Computed values

Within PBEsol ΔSCF on r2SCAN+rVV10 geometries, a C atom (in C5H7O2; bonded to 3 H and C; one of 2 alike) of reacted acetylacetone (enol) (split into C5H7O2 (on Al) and H (on O)) on clean α-Al2O3(1-102) (surface coverage 0.82 nm⁻²) (remark: not checked against measurements; other products may be lower) is found to have a core-level shift of C 1s with respect to the C bonded to 3 H and C in gaseous acetylacetone, averaged over 2 such atoms of -0.66 eV.
Within HSE06 ΔSCF on r2SCAN+rVV10 geometries, a C atom (in C2H10HfN3; bonded to 3 H and N; one of 2 alike) of the adsorbed product of the step N-Hf(NH2)(NMe2)2* + NH3 → N-Hf(NH2)2(NMe2)* + HNMe2 (earlier: Hf(NMe2)4 binds at N-H and loses NMe2 as HNMe2, then NH3 replaces the grafted group's NMe2 with NH2, releasing HNMe2) on (0001)-oriented β-Si3N4 with surface concentrations of 6.0 × 10¹⁴ NH2/cm² and 6.0 × 10¹⁴ NH/cm² (surface coverage 0.67 nm⁻²) (remark: not checked against measurements; the product may have lower forms) is found to have a core-level C 1s binding-energy shift relative to C bonded to 3 H and N in gaseous Hf(NMe2)4, a mean over 8 such atoms of -1.80 eV.
Within r2SCAN ΔSCF on r2SCAN+rVV10 geometries, a C atom (in C3H8AlO2; bonded to H, O and 2 C) of the adsorbed product of the step O-AlMe(OiPr)* + H2O → O-Al(OH)(OiPr)* + CH4 (earlier: AlMe2(OiPr) monomer binds at O-H and loses Me as CH4) on hydroxylated monoclinic HfO2 (-111) facet with 2.3 terminal OH and 2.3 μ-OH groups per nm² (surface coverage 0.76 nm⁻²) (remark: not checked against measurements; the product may have lower forms) is found to have a ΔE_B(C 1s) relative to C bound to H, O and 2 C in the free Me2Al(OiPr) molecule of -0.31 eV, an initial-state part of the C 1s shift (relative to C bonded to H, O and 2 C in gaseous AlMe2(OiPr)) of 0.74 eV and a core-hole screening contribution to the C 1s shift relative to C bonded to H, O and 2 C in gaseous dimethylaluminium isopropoxide of -1.05 eV.
Within r2SCAN ΔSCF, the Be_C–Be_C center in carbon (C) (space group Fd-3m, No. 227) (charge -2, atom: C with 3 C at 1.51 to 1.53 Å and 1 Be at 1.60 Å, 1.6 Å from the defect) (remark: such values missed their lab check; one k-point can split like atoms by about 0.3 eV) is found to have a C 1s core-level shift (CLS) referenced to the ideal bulk crystal of -3.69 eV, an initial-state term of ΔE_B(C 1s) (defective minus perfect crystal) of -3.76 eV and a final-state relaxation contribution to the C 1s BE shift from the perfect-lattice value of 0.07 eV.
Within HSE06 ΔSCF on r2SCAN+rVV10 geometries, a C atom (in CHMnO2; bonded to H and 2 O) of the adsorbed product of the step O-Mn(EtCp)* + HCOOH → O-Mn(O2CH)* + EtCpH (earlier: Mn(EtCp)2 binds at O-H and loses EtCp as EtCpH) on α-cristobalite SiO2(101) with 4.9 single silanols per nm² (coverage 0.61 per nm²) (remark: not checked against measurements; the product may have lower forms; less sure, as electrons probably drifted into a level that the hole pulls down) is found to have a C 1s BE relative to that of C coordinated to H and 2 O in HCOOH vapor of -1.24 eV.
A C atom (bonded to 3 H and C; one of 2 alike) of intact adsorbed iPrOH on TaN(100) (cubic, clean, distorted) (surface coverage 0.65 nm⁻²) was studied in RPBE ΔSCF on r2SCAN+rVV10 geometries (remark: not checked against measurements; the thin slab distorts; the surface is metastable, as it has a lower form; the slab is probably too thin, so it may be 0.4 eV off; the hole is probably overscreened in this small cell), where its core-level C 1s binding-energy shift (relative to C bonded to 3 H and C in gaseous iPrOH, a mean over 2 such atoms, after adding the adsorbate-free surface's work function) equals -1.20 eV.
Within PBEsol ΔSCF on r2SCAN+rVV10 geometries, a C atom (in C5H5Mg; bonded to H, 2 C and Mg; one of 5 alike) of reacted MgCp2 (split into C5H5Mg (on Pd) and C5H5 (on Pd)) on pristine palladium (111) substrate (surface coverage 0.95 nm⁻²) (remark: not checked against measurements; other products may be lower; a charge-transfer final state, so the main line may lie higher) is found to have a core-level C 1s binding-energy shift (relative to C bonded to H, 2 C and Mg in gaseous MgCp2, after adding the adsorbate-free surface's work function) of -0.62 eV.
A C atom (in a molecule with no bond to the surface; bonded to 3 H and Si; C-Si 1.87 Å) of intact adsorbed SiMe3(OEt) on (2×2)-O/Ru(0001) (0.25 ML, hcp hollow) (surface coverage 0.99 nm⁻²) was studied in RPBE ΔSCF on r2SCAN+rVV10 geometries (remark: not checked against measurements), where its core-level C 1s binding-energy shift (relative to C bonded to 3 H and Si in gaseous SiMe3(OEt), 1.86 Å from its heavy neighbour, after adding the adsorbate-free surface's work function) equals -0.89 eV.
A C atom (bonded to N and 2 C; C-N 1.37 Å, C-C 1.40 to 1.41 Å) of intact adsorbed benzotriazole on surface-hydroxylated anatase TiO2(001) (4.7 OH_t/nm²) (surface coverage 0.78 nm⁻²) was studied in PBEsol ΔSCF on r2SCAN+rVV10 geometries (remark: not checked against measurements; the real surface's full reconstruction is left out), where its core-level C 1s binding-energy shift (relative to C bonded to N and 2 C in gaseous benzotriazole, 1.38, 1.40 and 1.41 Å from its heavy neighbours) equals 0.00 eV.
A C atom (bonded to 3 H and C) of intact adsorbed (1,3-cyclohexadiene)(methylcyclopentadienyl)iridium on pristine copper (111) substrate (surface coverage 0.67 nm⁻²) was studied in r2SCAN ΔSCF on r2SCAN+rVV10 geometries (remark: not checked against measurements; partly dissociated, with a bond stretched by over 18%), where its core-level C 1s binding-energy shift (relative to C bonded to 3 H and C in gaseous Ir(MeCp)(chd), after adding the adsorbate-free surface's work function) equals -0.98 eV, its initial-state part of the C 1s shift (relative to C bonded to 3 H and C in gaseous Ir(MeCp)(chd), after adding the adsorbate-free surface's work function) equals 1.05 eV and its final-state (screening) part of the C 1s shift (relative to C bonded to 3 H and C in gaseous Ir(MeCp)(chd), after adding the adsorbate-free surface's work function) equals -2.03 eV.
Within PBEsol ΔSCF on r2SCAN+rVV10 geometries, a C atom (in C2H5S; bonded to 2 H, C and S) of reacted EtSH (split into C2H5S (on Ni) and H (on Ni)) on bare Ni(111) (coverage 1.20 per nm²) (remark: not checked against measurements; other products may be lower) is found to have a core-level C 1s binding-energy shift (relative to C bonded to 2 H, C and S in gaseous EtSH, after adding the adsorbate-free surface's work function) of -1.38 eV.
A C atom (in C6H16NSi; bonded to H, 2 C and N; one of 2 alike) of reacted SiH3(NiPr2) (split into C6H16NSi (on Al and N) and H (on Al)) on clean AlN(10-10) (surface coverage 1.08 nm⁻²) was studied in PBEsol ΔSCF on r2SCAN+rVV10 geometries (remark: not checked against measurements; other products may be lower), where its core-level C 1s binding-energy shift (relative to C bonded to H, N and 2 C in gaseous SiH3(NiPr2)) equals 0.22 eV.
A C atom (bonded to N and 3 C) of intact adsorbed tBuNH2 on pristine rhodium (111) substrate (surface coverage 1.01 nm⁻²) was studied in RPBE ΔSCF on r2SCAN+rVV10 geometries (remark: not checked against measurements; the hole is probably overscreened in this small cell), where its core-level C 1s binding-energy shift (relative to C bonded to N and 3 C in gaseous tBuNH2, after adding the adsorbate-free surface's work function) equals -0.17 eV.
Within r2SCAN ΔSCF on r2SCAN+rVV10 geometries, a C atom (bonded to N and 3 C; C-N 1.48 Å, C-C 1.52 to 1.53 Å) of intact adsorbed SiH2(NHtBu)2 on p(2×2) asymmetric-dimer reconstruction of clean Si(100) (surface coverage 0.42 nm⁻²) (remark: not checked against measurements; at best metastable, as a reacted form is lower) is found to have a core-level C 1s binding-energy shift (relative to C bonded to N and 3 C in gaseous SiH2(NHtBu)2) of -0.04 eV, an initial-state part of the C 1s shift (relative to C bonded to N and 3 C in gaseous SiH2(NHtBu)2) of 1.31 eV and a final-state (screening) part of the C 1s shift (relative to C bonded to N and 3 C in gaseous SiH2(NHtBu)2) of -1.35 eV.
Within RPBE ΔSCF on r2SCAN+rVV10 geometries, a C atom (in C8H13Pt; bonded to H, 2 C and Pt; one of 2 alike) of the adsorbed product of the step Pt(MeCp)Me3 → Pt(MeCp)Me2* + Me* on pristine iridium (111) substrate (surface coverage 0.98 nm⁻²) (remark: not checked against measurements; the product may have lower forms) is found to have a core-level C 1s binding-energy shift (relative to C bonded to H, 2 C and Pt in gaseous Pt(MeCp)Me3, C-C 1.43 Å, C-Pt 2.33 Å, after adding the adsorbate-free surface's work function) of -0.51 eV.
A C atom (bonded to H and 2 C) of intact adsorbed NiCp2 on bare RuAl(110) (coverage 1.00 per nm²) was studied in RPBE ΔSCF on r2SCAN+rVV10 geometries (remark: not checked against measurements; partly dissociated, with a bond stretched by over 18%), where its C 1s BE shift from C with 4 bonded H neighbors in CH4 vapor (WF of the adsorbate-free surface added) equals -2.73 eV.
Within r2SCAN ΔSCF on r2SCAN+rVV10 geometries, a C atom (in C4H10AlO; bonded to 3 H and Al) of the adsorbed product of the step O-H* + AlMe2(OiPr) → O-AlMe(OiPr)* + CH4 on hydroxylated wurtzite ZnO(0001) with a bridging OH density of 5.6 × 10¹⁴ cm⁻² (surface coverage 0.92 nm⁻²) (remark: not checked against measurements; the slab has an unscreened polarization field; the product may have lower forms) is found to have a C 1s binding energy shift relative to C bonded to 3 H and Al in gas-phase AlMe2(OiPr) of -2.90 eV, an initial-state part of the C 1s shift (relative to C bonded to 3 H and Al in gaseous AlMe2(OiPr)) of -1.91 eV and a relaxation (final-state) contribution to the C 1s core-level shift relative to C bonded to 3 H and Al in gaseous (CH3)2AlOCH(CH3)2 of -0.99 eV.
A C atom (in C4H10AlO; bonded to 3 H and C; 2.6 Å above the adsorbate-free surface's top heavy atom) of reacted AlMe2(OiPr) (split into C4H10AlO (on Ga and O) and CH3 (on Ga)) on bare β-Ga2O3(010) (coverage 0.73 per nm²) was studied in HSE06 ΔSCF on r2SCAN+rVV10 geometries (remark: not checked against measurements; the surface is metastable, as it has a lower form; other products may be lower), where its C 1s core-level shift with respect to C bound to 3 H and one C in gas-phase dimethylaluminum isopropoxide (DMAI) equals 0.03 eV.
A C atom (in C7H13N2Ti; bonded to 3 H and N; one of 2 alike) of the adsorbed product of the step N-Ti(C5H5)(NMe2)2* + NH3 → N-Ti(C5H5)(NH2)(NMe2)* + HNMe2 (earlier: TiCp(NMe2)3 binds at N-H and loses NMe2 as HNMe2) on NH-terminated TiN(111) (1 ML of NH on the sites of the next N layer) (surface coverage 1.08 nm⁻²) was studied in RPBE ΔSCF on r2SCAN+rVV10 geometries (remark: not checked against measurements; an idealized termination; the product may have lower forms; the hole is probably overscreened in this small cell), where its core-level C 1s binding-energy shift (relative to C bonded to 3 H and N in gaseous TiCp(NMe2)3, after adding the adsorbate-free surface's work function) equals -1.87 eV.
A C atom (bonded to 1 H at 1.10 Å and 3 Si at 1.89 Å; bonded to the added H; 3.0 Å into the 4H-SiC from the interface) at interstitial H (charge +1; 2.1 Å into the 4H-SiC from the interface) in a stack of SiO2/4H-SiC(1-100) was studied in PBEsol ΔSCF on HSE06 geometries (remark: atoms' shifts narrowly missed their lab check; one small model of the interface), where its E_B(C 1s, with defect) − E_B(C 1s, same atom without defect) equals 0.96 eV, its initial-state contribution to the C 1s core-level shift relative to the same atom without the defect equals 0.95 eV and its C 1s ΔBE, final-state part (with defect minus without, same atom) equals 0.01 eV.
Within r2SCAN ΔSCF, the C_Si–Sc_Si center in 4H-silicon carbide (4H polytype, charge -1, on the Si site with 4 C at 1.88 to 1.89 Å, atom: C with 4 C at 1.60 to 1.71 Å, part of the defect) (remark: such values missed their lab check) is found to have a C 1s XPS chemical shift vs. the mean of all carbon sites in the defect-free crystal of 2.95 eV, a C 1s BE shift due to initial-state effects, relative to the pristine bulk value averaged over C sites of 3.12 eV and a final-state relaxation contribution to the C 1s BE shift from the perfect-lattice C site average of -0.17 eV.
Within r2SCAN ΔSCF on r2SCAN+rVV10 geometries, a C atom (in C2H5Al; bonded to 3 H and C) of the adsorbed product of the step O-H* + O-AlEt2* → (O)2AlEt* + C2H6 (earlier: AlEt3 monomer binds at O-H and loses Et as C2H6) on am-Ta2O5 with a surface OH concentration of 4.7 per nm² (surface coverage 0.79 nm⁻²) (remark: not checked against measurements; one small patch, and a learned potential made the glass; the surface is metastable, as it has a lower form; the product may have lower forms) is found to have a C 1s binding energy shift relative to C bonded to 3 H and C in gas-phase AlEt3 of -1.29 eV, an initial-state effect on the C 1s BE shift relative to the C atom bonded to 3 H and C in AlEt3 vapor of -0.25 eV and a core-hole screening (final-state) term of the C 1s shift relative to C bonded to 3 H and C in gaseous triethylaluminium of -1.04 eV.
Within PBEsol ΔSCF on r2SCAN+rVV10 geometries, a C atom (bonded to 3 H and C; one of 2 alike) of intact adsorbed acetylacetone (enol) on clean In0.5Ga0.5As(110) (surface coverage 0.69 nm⁻²) (remark: not checked against measurements; the alloy is an ordered stand-in; less sure, as electrons probably drifted into a level that the hole pulls down) is found to have a core-level shift of C 1s with respect to the C bonded to 3 H and C in gaseous acetylacetone, averaged over 2 such atoms of -0.78 eV.
A C atom (in C5MoO5; bonded to O and Mo, and to 2 Co of the surface) of the adsorbed product of the step Mo(CO)6 → Mo(CO)5* + CO* on bare Co(0001) (coverage 1.19 per nm²) was studied in RPBE ΔSCF on r2SCAN+rVV10 geometries (remark: not checked against measurements; the product may have lower forms), where its C 1s core-level shift (work function of the adsorbate-free surface added) with respect to C bound to O and Mo in gaseous molybdenum hexacarbonyl equals -2.85 eV.